Computed values

Crystal & Case & Functional & Remark & IS energy w.r.t. neutral site + H atom at infinite separation [eV] \\
\hline
a regular Si-O bond near the interface of SiO2 on GaN(1-100) & 1.3 Å into the amorphous SiO2 from interface 1, total charge 0, reaction: among the atoms of Si-O + a free H atom, a step that forms O-H & r2SCAN meta-GGA & one path at one site in one model; not checked against measurements & 0.00 \\